[DFT-HSE06] 4H-silicon carbide, Va(C)-Va(Si) associate, 4H polytype, charge -1, spin 1/2, on the quasi-cubic site of C and the quasi-cubic site of Si, about Cs symmetry, nucleus: C with 3 Si at 1.78 to 1.81 Å, 3.31 Å from the atom with the most spin, mean of 2 alike: principal ¹³C hyperfine coupling constant of smallest magnitude = 15.8 MHz, ¹³C hyperfine principal value A2 (intermediate in magnitude) = 16.0 MHz, ¹³C hyperfine tensor eigenvalue with the largest absolute value = 41.1 MHz, core spin-polarisation contribution to the ¹³C Fermi contact term = -9.29 MHz
[DFT-HSE06] carbon (space group Fd-3m, No. 227), N(C)-Va(C) associate, charge -2, spin 1/2, about Cs symmetry, nucleus: C with 4 C at 1.48 to 1.55 Å, 1.48 Å from the atom with the most spin, mean of 2 alike: principal ¹³C hyperfine coupling constant of smallest magnitude = -13.9 MHz, ¹³C hyperfine principal value A2 (intermediate in magnitude) = -16.4 MHz, ¹³C hyperfine tensor eigenvalue with the largest absolute value = -16.8 MHz, core spin-polarisation contribution to the ¹³C Fermi contact term = 1.90 MHz